{"formula": "AsSc3Se2", "sg": "C2/m, No. 12", "xc": "PET-MAD-S 1.6 (machine-learned potential)", "bulk modulus [GPa]": 82}
{"formula": "Mo3PtSSe3Te4", "sg": "Cm, No. 8", "xc": "PET-MAD-S 1.6 (machine-learned potential)", "bulk modulus [GPa]": 63}
{"formula": "ordered Ba0.5Ca0.5Au", "sg": "Fm-3m, No. 225", "xc": "PBEsol", "bulk modulus [GPa]": 45}
{"formula": "Al4GaZn3", "sg": "R-3m, No. 166", "xc": "HSE06", "bulk modulus [GPa]": 76}
{"formula": "CoFeMn2Ni8", "sg": "P-31m, No. 162", "xc": "MACE-MPA-0 (machine-learned potential)", "bulk modulus [GPa]": 164}
{"formula": "HfFeGe", "sg": "I4/mmm", "xc": "SevenNet-0 (machine-learned potential)", "bulk modulus [GPa]": 158}
{"formula": "CdHg4S6Zn", "sg": "Cm, No. 8", "xc": "PBEsol", "bulk modulus [GPa]": 63}
{"formula": "As5BiSb2Te6", "sg": "Pm, No. 6", "xc": "MACE-MPA-0 (machine-learned potential)", "bulk modulus [GPa]": 34}
{"formula": "MgCdHgZnS4", "sg": "I-4", "xc": "MACE-MPA-0 (machine-learned potential)", "bulk modulus [GPa]": 55}
{"formula": "AgCo4Nb", "sg": "F-43m, No. 216", "xc": "PET-OMat-S (machine-learned potential)", "bulk modulus [GPa]": 170}
{"formula": "InMg3Pd2", "sg": "P4/mmm, No. 123", "xc": "PBEsol", "bulk modulus [GPa]": 72}
{"formula": "Co4FePt5", "sg": "Pmmm, No. 47", "xc": "PBEsol", "bulk modulus [GPa]": 246}
{"formula": "BeZnTe2", "sg": "Cm", "xc": "PET-OMat-S (machine-learned potential)", "bulk modulus [GPa]": 49}
{"formula": "SSeSr3Te", "sg": "P2/m, No. 10", "xc": "PBEsol", "bulk modulus [GPa]": 44}
{"formula": "Br5Cs2In", "sg": "P4/mmm, No. 123", "xc": "B3LYP", "bulk modulus [GPa]": 8}
{"formula": "CoPd2Se4", "sg": "C2/m, No. 12", "xc": "PBEsol", "bulk modulus [GPa]": 114}
{"formula": "ordered W2.5Mo0.5Al", "sg": "P-4m2, No. 115", "xc": "HSE06", "bulk modulus [GPa]": 271}
{"formula": "AgF4Li3Pb4Te4", "sg": "I-42m, No. 121", "xc": "PET-MAD-S 1.6 (machine-learned potential)", "bulk modulus [GPa]": 45}
{"formula": "Pb7Se6Te", "sg": "C2/m", "xc": "PET-OMAD-S (machine-learned potential)", "bulk modulus [GPa]": 46}
{"formula": "Ag6Ca2Zn", "sg": "P-3m1, No. 164", "xc": "PET-MAD-S 1.6 (machine-learned potential)", "bulk modulus [GPa]": 63}
{"formula": "Al2InN3Zr6", "sg": "Cmcm, No. 63", "xc": "PET-OMat-S (machine-learned potential)", "bulk modulus [GPa]": 130}
{"formula": "CCrGaNb", "sg": "P63mc, No. 186", "xc": "r²SCAN", "bulk modulus [GPa]": 186}
{"formula": "Fe2MnNi", "sg": "P-6m2, No. 187", "xc": "PBEsol", "remark": "doubtful", "bulk modulus [GPa]": 256}
{"formula": "BaSr2Pd2", "sg": "Cmc21", "xc": "PET-MAD-S 1.6 (machine-learned potential)", "bulk modulus [GPa]": 25}
{"formula": "Hf6TiN7", "sg": "R-3m", "xc": "PET-MAD-S 1.6 (machine-learned potential)", "bulk modulus [GPa]": 231}
{"formula": "Ca3HfO8Sr3", "sg": "C2/m, No. 12", "xc": "PBEsol", "bulk modulus [GPa]": 100}
{"formula": "InAlTe3", "sg": "Cmc21", "xc": "MACE-MPA-0+D3(BJ) (machine-learned potential)", "bulk modulus [GPa]": 24}
{"formula": "TiPtIn", "sg": "P-62m", "xc": "PBEsol", "bulk modulus [GPa]": 148}
{"formula": "C16N8H48BrCl3", "sg": "P1, No. 1", "xc": "PBEsol", "remark": "doubtful: the cell isn't fully relaxed", "bulk modulus [GPa]": 10}
{"formula": "InMg2NaSe4", "sg": "I-42m, No. 121", "xc": "PET-MAD-S 1.6 (machine-learned potential)", "bulk modulus [GPa]": 39}
{"formula": "AuZn5", "sg": "P21/m, No. 11", "xc": "PBEsol", "bulk modulus [GPa]": 100}
{"formula": "Ca2RaSb2", "sg": "P-3m1, No. 164", "xc": "PET-MAD-S 1.6 (machine-learned potential)", "bulk modulus [GPa]": 32}